DFT results

crystal  functional  total energy change from the initial state [eV]
Si: silicon with 1 B and 3 N added, and 3 Si removed, structure a5a2ec  Ours   (PBEsol)  0.85
HfO2: the (−111) surface of monoclinic HfO2 with 2 Cl, 2 F and 2 H added, structure 93cb77  Ours   (PBEsol)  -0.30
AlN: AlN with 1 Ge added, and 1 Al and 2 N removed, in charge state −1, structure 2dd49e  Ours   (PBEsol)  -0.75
SiO2: α-quartz with 2 O removed, structure 369bde  r2SCAN meta-GGA  -0.10
Ge: germanium with 1 F and 1 Ge added, in charge state +1, structure 61c61d  Ours   (PBEsol)  -0.34